Calculated properties

| crystal | space group | case | theory | calculated smallest valence-to-conduction band separation at the same k-point [eV] |
|---|---|---|---|---|
| monoclinic InN<sub>6</sub>Ta<sub>3</sub> | No. 12 | no spin | r²SCAN | 1.21 |